## In2BSb3 [Imm2], -2.4% uniaxial strain along [001]
PET-MAD-S 1.6 (machine-learned potential) results
energy relative to the unstrained structure: 2.851 meV/atom
σ (uniaxial, tension positive): -1.356 GPa

## Mg2Na2CS [P4mm], under biaxial strain of -1.5% in the (001) plane
SevenNet-l3i5 (machine-learned potential) results
energy relative to the unstrained structure: 2.301 meV/atom
half-trace of the in-plane stress tensor (compression negative): -1.446 GPa

## ReSr3H7 [P63/mmc], [0001] axis strained by +3%, remaining dimensions unchanged
MACE-MPA-0 (machine-learned potential) results
energy relative to the unstrained structure: 3.406 meV/atom
σ (uniaxial, tension positive): 2.225 GPa

## Cd3HgTe4 [Pm], +3% uniaxial strain along [010], other dimensions held
DFT-PBE results
remark: doubtful
energy relative to the unstrained structure: 4.954 meV/atom

## GaInSe2 [I222], [010] axis strained by +1%, remaining dimensions unchanged
MACE-MPA-0 (machine-learned potential) results
energy relative to the unstrained structure: 0.361 meV/atom
σ (uniaxial, tension positive): 0.425 GPa

## Ta5N6 [P63/mcm], under biaxial strain of +2% in the (0001) plane
PET-MAD-S 1.6 (machine-learned potential) results
energy relative to the unstrained structure: 12.99 meV/atom
half-trace of the in-plane stress tensor (compression negative): 9.120 GPa

## CsNaCl2 [R-3m], +3% biaxial strain in the (0001) plane, other dimensions held
PET-OMAD-S (machine-learned potential) results
energy relative to the unstrained structure: 5.858 meV/atom
half-trace of the in-plane stress tensor (compression negative): 0.981 GPa

## Sn3HfS8 [C2/m], under biaxial strain of +1% in the (100) plane
MACE-MPA-0+D3(BJ) (machine-learned potential) results
energy relative to the unstrained structure: 2.310 meV/atom
half-trace of the in-plane stress tensor (compression negative): 1.645 GPa

## HfZrN2 [R-3m], -0.75% biaxial strain in the (0001) plane
PET-OMAD-S (machine-learned potential) results
energy relative to the unstrained structure: 1.525 meV/atom
half-trace of the in-plane stress tensor (compression negative): -2.823 GPa

## InGaAlN3 [Imm2], +1.2% biaxial strain in the (001) plane
PET-OMat-S (machine-learned potential) results
energy relative to the unstrained structure: 2.372 meV/atom
half-trace of the in-plane stress tensor (compression negative): 2.444 GPa

## w-BN [P63mc], (10-10) plane strained biaxially by -3%, remaining dimensions unchanged
PET-OMAD-S (machine-learned potential) results
energy relative to the unstrained structure: 35.59 meV/atom
half-trace of the in-plane stress tensor (compression negative): -34.65 GPa

## FeCoPtNi [Pmmm], +1.5% biaxial strain in the (001) plane
SevenNet-l3i5 (machine-learned potential) results
energy relative to the unstrained structure: 4.789 meV/atom
half-trace of the in-plane stress tensor (compression negative): 3.985 GPa

## CdMn2ZnSe4 [Pm], +3% biaxial strain in the (100) plane, other dimensions held
DFT-PBE results
remark: doubtful
energy relative to the unstrained structure: 15.39 meV/atom

## orthorhombic perovskite TiBaO3, [100] axis strained by +4.5%, remaining dimensions unchanged
DFT-PBE results
energy relative to the unstrained structure: 18.31 meV/atom
σ (uniaxial, tension positive): 9.408 GPa

## CdZnBe10O12 [P1], (010) plane strained biaxially by +3%, remaining dimensions unchanged
MACE-MPA-0 (machine-learned potential) results
energy relative to the unstrained structure: 17.73 meV/atom
half-trace of the in-plane stress tensor (compression negative): 10.84 GPa

## In3GaO6 [R3], +1.12% shear strain between [0001] and [11-20]
DFT-PBE results
energy relative to the unstrained structure: 0.283 meV/atom
shearing stress: 0.649 GPa

## MoSeS [P-3m1], (0001) plane strained biaxially by +3.6%, remaining dimensions unchanged
GFN1-xTB (tight binding) results
remark: doubtful: it relaxed to a cell whose proportions differ from the given one's by over 8%
energy relative to the unstrained structure: 25.06 meV/atom
half-trace of the in-plane stress tensor (compression negative): 5.459 GPa

## trigonal Se [P3221], under biaxial strain of -0.8% in the (10-10) plane
PBE+D3(BJ) results
energy relative to the unstrained structure: 0.855 meV/atom
half-trace of the in-plane stress tensor (compression negative): -0.544 GPa

## NiPdCoFe [Pmmm], -3% strain applied along the [100] axis
MACE-MPA-0 (machine-learned potential) results
energy relative to the unstrained structure: 4.899 meV/atom
σ (uniaxial, tension positive): -3.816 GPa

## La8Te [P-62m], (11-20) plane strained biaxially by +4.5%, remaining dimensions unchanged
PET-OMat-S (machine-learned potential) results
energy relative to the unstrained structure: 24.97 meV/atom
half-trace of the in-plane stress tensor (compression negative): 2.292 GPa

## Y2O3 [R-3c], under biaxial strain of +1.5% in the (0001) plane
DFT-PBE results
energy relative to the unstrained structure: 5.738 meV/atom
half-trace of the in-plane stress tensor (compression negative): 4.266 GPa

## Zn2SSe [P-4m2], -0.5% uniaxial strain along [100]
Stillinger-Weber (force field) results
energy relative to the unstrained structure: 0.135 meV/atom
σ (uniaxial, tension positive): -0.417 GPa

## SnGeBi4Te8, sheet, +1% uniaxial strain in its plane, at right angles to a shortest lattice vector
DFT-PBEsol results
energy relative to the unstrained structure: 0.485 meV/atom
uniaxial stress (tension positive): 0.749 N/m

## MnZn2Te3 [Cm], -1.6% uniaxial strain along [100]
PET-OMat-S (machine-learned potential) results
energy relative to the unstrained structure: 1.099 meV/atom
σ (uniaxial, tension positive): -0.744 GPa

## CuMgCaS3 [P-6], +2% strain applied along the [0001] axis
MACE-MPA-0 (machine-learned potential) results
energy relative to the unstrained structure: 2.123 meV/atom
σ (uniaxial, tension positive): 1.600 GPa

## TiHfO4 [C2/m], under biaxial strain of -1.6% in the (001) plane
PET-OMAD-S (machine-learned potential) results
energy relative to the unstrained structure: 5.626 meV/atom
half-trace of the in-plane stress tensor (compression negative): -4.028 GPa

## BiNaF2Br2 [P4mm], under biaxial strain of -1% in the (001) plane
DFT-PBE results
energy relative to the unstrained structure: 0.711 meV/atom
half-trace of the in-plane stress tensor (compression negative): -0.489 GPa

## Ti2ZnCdO6 [R3], under biaxial strain of +0.5% in the (0001) plane
DFT-PBEsol results
energy relative to the unstrained structure: 0.543 meV/atom
half-trace of the in-plane stress tensor (compression negative): 1.865 GPa

## Ti2TaBa3O9 [P4/mmm], +2% strain applied along the [110] axis
MACE-MPA-0 (machine-learned potential) results
energy relative to the unstrained structure: 3.974 meV/atom
σ (uniaxial, tension positive): 4.653 GPa

## AlCu [P4/mmm], +1.5% biaxial strain in the (001) plane
vdW-DF-cx results
remark: doubtful
energy relative to the unstrained structure: 2.590 meV/atom

## Ti2PBr [P-6m2], under biaxial strain of +2% in the (0001) plane
PET-OMAD-S (machine-learned potential) results
energy relative to the unstrained structure: 3.836 meV/atom
half-trace of the in-plane stress tensor (compression negative): 1.737 GPa

## ZnCdMg2O4 [P4/mmm], (100) plane strained biaxially by -1.5%, remaining dimensions unchanged
DFT-PBE results
energy relative to the unstrained structure: 5.738 meV/atom
half-trace of the in-plane stress tensor (compression negative): -5.514 GPa